DFT results

- GaN, pair made of a Cd dopant on a Ga site and a N monovacancy, charge +2: DFT (r2SCAN) (remark: such values missed their lab check) initial-state N 1s binding-energy shift from the perfect crystal (mean over 2 atoms 2.6 Å from the defect's centre, the lower in value of 2 sorts there) 0.29 eV, initial-state N 1s binding-energy shift from the perfect crystal (one atom 2.6 Å from the defect's centre, the higher in value of 2 sorts there) 0.37 eV, initial-state N 1s binding-energy shift from the perfect crystal (one atom 3.3 Å from the defect's centre) 1.11 eV, initial-state N 1s binding-energy shift from the perfect crystal (mean over 2 atoms 3.4 Å from the defect's centre) 1.12 eV, initial-state N 1s binding-energy shift from the perfect crystal (mean over 2 atoms 3.8 Å from the defect's centre) 1.08 eV, initial-state N 1s binding-energy shift from the perfect crystal (mean over 2 atoms 4.0 Å from the defect's centre) 1.13 eV